Computed values

Si2As2O7 (space group C2) by G0W0 with spin-orbit coupling => calculated band gap 7.64 eV
GeNb6N4 (space group Cmcm) by a learned potential, on a structure that the potential relaxed and DFT didn't => volume by a learned potential, on a structure that it relaxed and DFT didn't 12.17 Å³ per atom, formation energy by a learned potential, on a structure that it relaxed and DFT didn't -0.958 eV per atom, energy above rivals by a learned potential, on a structure that it relaxed and DFT didn't 126 meV per atom
CaSiN2 (space group Pna21) by r2SCAN => energy of formation -1.43 eV per atom
La2HgThO6 (space group R-3m) by HSE06 => calculated band gap 3.40 eV
SiB4Se4 (space group I-4) by HSEsol (remark: without LO-TO splitting) => top optical phonon 755 cm⁻¹
V4C2P (space group Cmcm), spin-orbit: if heavy by linear response in r²SCAN => electron-phonon coupling λ 0.60
TiNbN (space group P4/mmm) by PBEsol => net moment 0.00 μB per atom
AlSnAsO6 (space group P312), temperature: 300, mass of: Al, mass: 75.0 by Boltzmann equation in r²SCAN, with Al's mass set to 75 => mean lattice thermal conductivity at 300 K by the Boltzmann equation in r2SCAN, with one element's mass changed 30.26 W/(m K), lattice thermal conductivity in its best direction at 300 K by the Boltzmann equation in r2SCAN, with one element's mass changed 30.41 W/(m K), lattice thermal conductivity in its worst direction at 300 K by the Boltzmann equation in r2SCAN, with one element's mass changed 30.18 W/(m K), ratio of the best direction's lattice thermal conductivity to the worst's at 300 K by the Boltzmann equation in r2SCAN, with one element's mass changed 1.01, mean lattice thermal conductivity with one isotope of each element at 300 K by the Boltzmann equation in r2SCAN, with one element's mass changed 30.83 W/(m K), mean width of the phonons, as a share of their frequency, at 300 K by the Boltzmann equation in r2SCAN, with one element's mass changed 0.78 %
K2PdC2 (space group P-3m1) by r2SCAN => bulk modulus 38 GPa
Sc3AlO (space group Pm-3m) by r²SCAN+rVV10 => bulk modulus 112 GPa
Na3Be3GeAs2 (space group P-62m) by r2SCAN => density 3.09 g/cm³, energy above competing phases 117 meV/atom, cohesive energy 2.98 eV/atom, states at Fermi level 0.23 per eV per atom
SrB2O3F2 (space group P31m) by r2SCAN => density 4.12 g/cm³, energy above competing phases 18 meV/atom, cohesive energy 6.20 eV/atom
PtGaS (space group P21/c), (100) surface by r2SCAN => surface energy 0.56 J/m²
Fe2HfGe (space group Fm-3m) by r²SCAN+rVV10 => hole mass in the heaviest direction 0.44 mₑ, holes' distance to the next band at their edge 0.00 eV, holes' least distance to the next band, among the states near their edge 0.00 eV, distance from the holes' edge to the other spin's 0.00 eV
CsTa3O8 (space group Cmcm) by HSE06 => net moment 0.00 μB per atom
Rb12Th6P2Se17 (space group P1) by r²SCAN+rVV10 => energy of formation -1.69 eV per atom
ordered Cd0.5Zn0.5SiAs0.5P1.5 (space group P1) by r2SCAN => net moment 0.00 μB per atom
ScTi4N5 (space group I4/mmm) by r2SCAN => energy of formation -1.97 eV per atom
ScSbO4 (space group Cmmm) by r2SCAN => volume 11.9 Å³ per atom
BeTa2SiO8 (space group I-4m2) by r2SCAN => energy of formation -3.00 eV per atom
WBO4 (space group Amm2) by r²SCAN+U => density 7.39 g/cm³, energy above competing phases 131 meV/atom
ordered Mg0.5Zn0.5Sb2(010) surface (space group F222) by r²SCAN+rVV10 => surface energy 0.46 J/m²
YTe2(110) surface (space group P4/nmm) by r²SCAN+rVV10 => work function 4.37 eV
Hg4Sn23 (space group I-43m) by r²SCAN+rVV10 => bulk modulus 44 GPa